monoclinic HfO2 in P21/c, La on Hf's site next to interstitial F by HSE06 (remark: the host may rearrange around La_Hf–F_i(+1); a lower state of La_Hf–F_i(+1) may be missing; F_i(+1) can rearrange into a lower defect; F_i can rearrange into a lower defect) → E$_{bind}$ (La$_{Hf}$ (q = 0) + F$_{i}$ (q = +1) → (La$_{Hf}$-F$_{i}$) (q = +1), positive means attraction) 2.32 eV
wurtzite aluminium nitride in P6$_{3}$mc, Zn$_{Al}$-v$_{Al}$ associate by HSE06 (remark: Zn_Al–v_Al(+1) can rearrange into a lower defect; Zn_Al–v_Al can rearrange into a lower defect; v_Al can rearrange into a lower defect) → E$_{bind}$ (p-type limit, E$_{F}$ = E$_{v}$, positive means attraction) 0.04 eV
wurtzite GaN in P63mc, Be on Ga's site next to Mn on Ga's site by r2SCAN → E$_{bind}$ (Be$_{Ga}$ (q = -1) + Mn$_{Ga}$ (q = +2) → (Be$_{Ga}$-Mn$_{Ga}$) (q = +1), positive means attraction) 1.02 eV, E$_{bind}$ (Be$_{Ga}$ (q = -1) + Mn$_{Ga}$ (q = +1) → (Be$_{Ga}$-Mn$_{Ga}$) (q = 0), positive means attraction) 0.54 eV, E$_{bind}$ (Be$_{Ga}$ (q = -1) + Mn$_{Ga}$ (q = 0) → (Be$_{Ga}$-Mn$_{Ga}$) (q = -1), positive means attraction) 0.09 eV, E$_{bind}$ (Be$_{Ga}$ (q = -1) + Mn$_{Ga}$ (q = -1) → (Be$_{Ga}$-Mn$_{Ga}$) (q = -2), positive means attraction) -0.43 eV
alpha-quartz silicon(IV) oxide in P3$_{2}$21, C$_{O}$-N$_{O}$ associate by HSE06 → E$_{bind}$ (C$_{O}$ (q = +1) + N$_{O}$ (q = 0) → (C$_{O}$-N$_{O}$) (q = +1), positive means attraction) 4.44 eV, E$_{bind}$ (C$_{O}$ (q = 0) + N$_{O}$ (q = 0) → (C$_{O}$-N$_{O}$) (q = 0), positive means attraction) 2.66 eV